the gas-phase dissociative ionization e⁻ + Fe(C4H6)(CO) → Fe(C4H6) + CO⁺ + 2 e⁻, ligand: butadiene by r2SCAN-D4//ωB97X-D3(BJ) (remark: not checked against measurements) → 0 K thermochemical threshold energy 16.03 eV
otherwise H-saturated 4H-SiC(000-1), reaction NH2* → NH2(g) (desorption of a radical) at a surface C atom, a neighbouring C bears H, 0.98 nm² cell by ωB97M-V//r2SCAN+rVV10 (remark: not checked against measurements) → E_des 3.71 eV
Al(C2H5)I2 on the Al-terminated (001) surface of θ-phase CuAl2 by r2SCAN+rVV10//rev-vdW-DF2 (remark: the same calculation in rev-vdW-DF2 missed its lab check) → adsorption energy (negative values indicate binding) -1.96 eV, ΔE_form (ref. Al(s), CH4(g), HI(g), H2(g)) -2.42 eV
an interstitial N2 molecule in amorphous In-Ga oxide (In:Ga = 1:1), mean over sites beside voids, Fermi level at the conduction band minimum, against N2 gas by HSE06 (remark: a learned potential made the glass; not checked against measurements; without dispersion) → formation energy at charge 0 1.50 eV